1. K₂NaLiNb₄O₈ (space group P-3m1): HSE06, on r2SCAN+rVV10's cells HSE06 energy gap variation ΔEg upon 1% in-plane stretching -232 meV
2. Zn₂ScAlSeS₄ (space group R3m): HSE06, on optB86b-vdW's cells HSE06 energy gap variation ΔEg upon 1% in-plane stretching 383 meV